{"compound": "Mo3Co3Al2", "space_group": "R32", "system": "Pb_Al defect, 1-in-8 replacement", "method": "r2SCAN meta-GGA", "average DOS within approximately ±0.4 eV of the Fermi level [states/eV per atom]": 0.879}
{"compound": "Ta2W4Mo", "space_group": "Cm", "system": "neutral V_W defect (site 1 of 4), 28-atom host supercell", "method": "DFT (PBEsol)", "average DOS within approximately ±0.4 eV of the Fermi level [states/eV per atom]": 0.596}
{"compound": "TaV5", "space_group": "P2/m", "method": "r2SCAN meta-GGA", "average DOS within approximately ±0.4 eV of the Fermi level [states/eV per atom]": 1.537}
{"compound": "SrPt2Si", "space_group": "P6_222", "method": "MS0", "average DOS within approximately ±0.4 eV of the Fermi level [states/eV per atom]": 0.363}
{"compound": "ZrPdAs", "space_group": "P31m", "system": "Nb_Zr defect, 1-in-9 replacement", "method": "HSE06 hybrid DFT", "average DOS within approximately ±0.4 eV of the Fermi level [states/eV per atom]": 0.453}
{"compound": "In3Ga3Se8", "space_group": "R-3m", "system": "S substituting for Se (next to 2 Ga and 2 In), 1 in 16", "method": "DFT (PBEsol)", "average DOS within approximately ±0.4 eV of the Fermi level [states/eV per atom]": 0.268}
{"compound": "Sr2Au2Al", "space_group": "C2/m", "system": "neutral Al_Au defect (9-fold site), 30-atom host supercell", "method": "mBEEF", "average DOS within approximately ±0.4 eV of the Fermi level [states/eV per atom]": 0.604}
{"compound": "HfNb5C3N3", "space_group": "P3m1", "system": "Pb_Hf defect, 1-in-4 replacement", "method": "DFT (PBEsol)", "average DOS within approximately ±0.4 eV of the Fermi level [states/eV per atom]": 0.342}
{"compound": "Mg5RhAg", "space_group": "P4/mmm", "method": "DFT (PBEsol)", "average DOS within approximately ±0.4 eV of the Fermi level [states/eV per atom]": 0.409}
{"compound": "Mg2Pd5Al", "space_group": "Pbam", "system": "Cd_Mg defect, 1-in-8 replacement", "method": "r²SCAN+SOC", "average DOS within approximately ±0.4 eV of the Fermi level [states/eV per atom]": 0.232}
{"compound": "TiS", "space_group": "P6_3/mmc", "method": "WC", "average DOS within approximately ±0.4 eV of the Fermi level [states/eV per atom]": 0.562}
{"compound": "Zr6AuSn2", "space_group": "P31m", "system": "neutral Au-on-Sn antisite, 27-atom cell", "method": "rev-vdW-DF2", "average DOS within approximately ±0.4 eV of the Fermi level [states/eV per atom]": 1.128}